Compound, System, Functional, Remark, Result
2-atom In nucleus on a Ru(0001) substrate, most stable isomer lying flat on the surface, r2SCAN+rVV10, the program warned about an electronic state, shortest In-In bond length in the cluster 3.12 Å; shortest adsorbate–Ru(surface) distance 2.77 Å; net Bader charge of the cluster 0.62 e; Σm_Hirshfeld over the cluster atoms (spin only) 0.0 μ_B; adhesion energy relative to the free cluster frozen in its supported geometry (positive = bound) 5.69 eV
a 6-atom In cluster on bare TiN(100), lowest heaped or upright form, r2SCAN+rVV10, -, shortest In-In bond length in the cluster 2.96 Å; shortest adsorbate–N(surface) distance 2.37 Å; net Bader charge of the cluster 0.04 e; Σm_Hirshfeld over the cluster atoms (spin only) 0.0 μ_B; adhesion energy relative to the free cluster frozen in its supported geometry (positive = bound) 6.35 eV
6-atom In nucleus on an Al(111) substrate, most stable isomer lying flat on the surface, r2SCAN+rVV10, -, shortest In-In bond length in the cluster 3.03 Å; shortest adsorbate–Al(surface) distance 2.89 Å; Σm_Hirshfeld over the cluster atoms (spin only) 0.0 μ_B; adhesion energy relative to the free cluster frozen in its supported geometry (positive = bound) 7.40 eV
4-atom In nucleus on a Ta(110) substrate, most stable isomer lying flat on the surface, r2SCAN+rVV10, -, shortest In-In bond length in the cluster 3.00 Å; shortest adsorbate–Ta(surface) distance 2.89 Å; net Bader charge of the cluster -0.75 e; Σm_Hirshfeld over the cluster atoms (spin only) 0.0 μ_B; adhesion energy relative to the free cluster frozen in its supported geometry (positive = bound) 8.58 eV
"a 6-atom In cluster on hydroxylated α-Al2O3(0001), with 15.3 bridging OH per nm²", lowest flat-lying form, r2SCAN+rVV10, the flat form isn't level, shortest In-In bond length in the cluster 2.82 Å; shortest adsorbate–O(surface) distance 2.56 Å; net Bader charge of the cluster 0.24 e; Σm_Hirshfeld over the cluster atoms (spin only) 0.0 μ_B; adhesion energy relative to the free cluster frozen in its supported geometry (positive = bound) 2.13 eV
indium cluster (n = 2) on a bare AlN(10-10) substrate, most favorable stacked or standing-up configuration, r2SCAN+rVV10, -, shortest In-In bond length in the cluster 3.06 Å; shortest adsorbate–N(surface) distance 2.29 Å; net Bader charge of the cluster 0.14 e; Σm_Hirshfeld over the cluster atoms (spin only) 0.0 μ_B; adhesion energy relative to the free cluster frozen in its supported geometry (positive = bound) 2.12 eV
In_3 on the (101) surface of α-cristobalite SiO2 bearing 4.9 F atoms per nm², most stable isomer lying flat on the surface, r2SCAN+rVV10, the flat form isn't level, shortest In-In bond length in the cluster 2.89 Å; shortest adsorbate–F(surface) distance 3.48 Å; net Bader charge of the cluster 0.14 e; Σm_Hirshfeld over the cluster atoms (spin only) 2.8 μ_B; adhesion energy relative to the free cluster frozen in its supported geometry (positive = bound) 0.37 eV